Calculated properties

| Formula | Case | Theory | Remark | Result |
|---|---|---|---|---|
| a-HfO2 with a surface OH coverage of 6.7 per nm² | tricarbonyl(trimethylenemethane)ruthenium adsorbed on a full inhibitor layer of acetic acid (bound by AcOH + OH* → C2H3O2* + H2O; 6.7 per nm²), less one molecule per cell,, 1.19 nm² cell | transition-state theory on HSE06-D3(BJ)//r²SCAN+rVV10 | not checked against measurements; one patch of a glass that a learned potential made; with estimated vibrations | log10 of the first-order rate constant for molecular desorption in s⁻¹ at 150 °C 12.3 |
| bare TiN(100) | tetrakis(dimethylamido)molybdenum adsorbed on a full inhibitor layer of acetylacetone (enol) (bound by Hacac → C5H7O2* + ½ H2; 3.4 per nm²), less one molecule per cell,, 1.78 nm² cell | transition-state theory on optB88-vdW//r²SCAN+rVV10 | not checked against measurements; with estimated vibrations | log10 of the first-order rate constant for molecular desorption in s⁻¹ at 150 °C 10.1; log10 of the first-order rate constant for molecular desorption in s⁻¹ at 250 °C 11.7; log10 of the first-order rate constant for molecular desorption in s⁻¹ at 350 °C 12.8 |
| a-Si3N4 with an areal density of 4.3 per nm² for NH2 and 4.3 per nm² for NH | tricarbonyl(trimethylenemethane)ruthenium adsorbed on a full inhibitor layer of butanoic acid (bound by nPrCOOH + NH2* → C4H7O2* + NH3; 4.3 per nm²), 1.16 nm² cell | transition-state theory on ωB97M-V//r²SCAN+rVV10 | not checked against measurements; one patch of a glass that a learned potential made; the slab has a lower form; with estimated vibrations | log10 of the first-order rate constant for molecular desorption in s⁻¹ at 150 °C 11.5; log10 of the first-order rate constant for molecular desorption in s⁻¹ at 250 °C 12.7 |
| H-capped silicon (100)-(2×1) surface, one H on each atom of the dimers | (tert-butyl)phosphine adsorbed, 1.18 nm² cell | transition-state theory on optB88-vdW//r²SCAN+rVV10 | not checked against measurements | log10 of the first-order rate constant for molecular desorption in s⁻¹ at 150 °C 12.2; log10 of the first-order rate constant for molecular desorption in s⁻¹ at 250 °C 13.0 |
| bare W(110) | (cyclopentadienyl)tris(dimethylamido)hafnium adsorbed on a full inhibitor layer of pyridine (bound by pyridine → C5H4N* + ½ H2; 4.7 per nm²), 1.48 nm² cell | transition-state theory on optB88-vdW//r²SCAN+rVV10 | not checked against measurements; with estimated vibrations | log10 of the first-order rate constant for molecular desorption in s⁻¹ at 150 °C 10.0; log10 of the first-order rate constant for molecular desorption in s⁻¹ at 250 °C 11.8; log10 of the first-order rate constant for molecular desorption in s⁻¹ at 350 °C 12.9 |
| bare Cu(111) surface | HfCl4 adsorbed on a full inhibitor layer of (dimethylamino)dimethyl(octyl)silane (bound by SiMe2(nOct)(NMe2) → SiC12H28N* + ½ H2; 1.3 per nm²), 1.48 nm² cell | transition-state theory on r²SCAN+rVV10 | not checked against measurements; with estimated vibrations | log10 of the first-order rate constant for molecular desorption in s⁻¹ at 150 °C 12.6 |
| methylated amorphous SiO2 (a model of SiOCH), with 2.8 Si-CH3 and 1.4 OH per nm² | tricarbonyl(trimethylenemethane)ruthenium adsorbed on a full inhibitor layer of (dimethylamino)dimethyl(octyl)silane (bound by SiMe2(nOct)(NMe2) + H* → SiC10H23* + C2H7N; 0.7 per nm²), 1.45 nm² cell | transition-state theory on ωB97M-V//r²SCAN+rVV10 | not checked against measurements; one patch of a glass that a learned potential made; the slab may have a lower form; with estimated vibrations | log10 of the first-order rate constant for molecular desorption in s⁻¹ at 150 °C 11.8; log10 of the first-order rate constant for molecular desorption in s⁻¹ at 250 °C 13.0 |
| 4H-SiC(0001) surface with one OH group bonded to each topmost Si | tetrakis(dimethylamido)hafnium adsorbed, 0.98 nm² cell | transition-state theory on ωB97M-V//r²SCAN+rVV10 | not checked against measurements; on the hexagonally stacked one of this polytype's two terraces | log10 of the first-order rate constant for molecular desorption in s⁻¹ at 150 °C 12.0 |
| bare Co(0001) surface | HfCl4 adsorbed on a full inhibitor layer of butanal (bound by butanal → C4H7O* + ½ H2; 6.1 per nm²), 1.47 nm² cell | transition-state theory on optB88-vdW//r²SCAN+rVV10 | not checked against measurements; with estimated vibrations | log10 of the first-order rate constant for molecular desorption in s⁻¹ at 150 °C 12.2 |
| O-bound bis(tert-butylimido)(dimethylamido)molybdenum fragment from the reaction of Mo(NtBu)2(NMe2)2 with surface O-H (byproduct HNMe2) on amorphous Al2O3 having 7.2 OH per nm² | H2 adsorbed, 2.22 nm² cell | transition-state theory on optB88-vdW//r²SCAN+rVV10 | not checked against measurements; one patch of a glass that a learned potential made; the precursor's own reaction is doubtful; the slab has a lower form | log10 of the first-order rate constant for molecular desorption in s⁻¹ at 150 °C 12.9; log10 of the first-order rate constant for molecular desorption in s⁻¹ at 250 °C 13.0; log10 of the first-order rate constant for molecular desorption in s⁻¹ at 350 °C 13.0; log10 of the first-order rate constant for molecular desorption in s⁻¹ at 450 °C 12.9 |
| bare Ru(0001) surface | H2O adsorbed on a full inhibitor layer of acetylacetone (enol) (bound by Hacac → C5H7O2* + ½ H2; 2.5 per nm²), 1.57 nm² cell | transition-state theory on optB88-vdW//r²SCAN+rVV10 | r2SCAN+rVV10 missed its lab check on layers' densities and losses | log10 of the first-order rate constant for molecular desorption in s⁻¹ at 150 °C 12.5 |
| a-Ta2O5 with a surface OH coverage of 4.7 per nm² | tetrakis(dimethylamido)hafnium adsorbed on a full inhibitor layer of butylphosphonic acid (bound by BuPO3H2 + OH* → PC4H10O3* + H2O; 4.7 per nm²), 1.27 nm² cell | transition-state theory on HSE06-D3(BJ)//r²SCAN+rVV10 | not checked against measurements; one patch of a glass that a learned potential made; the slab has a lower form; with estimated vibrations | log10 of the first-order rate constant for molecular desorption in s⁻¹ at 150 °C 11.8 |